A surface Hf atom (bonded to 6 O, and to Cl of the adsorbate; 1.1 Å below the adsorbate-free surface's top heavy atom; one of 2 alike) beside intact adsorbed HfCl4 on hydroxylated m-HfO2(001) slab with 7.6 bridge-bonded OH per nm² of surface (0.95 nm⁻² coverage) was studied in r²SCAN+rVV10 (remark: partly dissociated, with a bond stretched by over 18%), where its shortest Hf–O bond length equals 1.95 Å, its max. Hf-O bond distance equals 2.30 Å and its substrate–adsorbate bond distance d(Hf–Cl) equals 2.66 Å.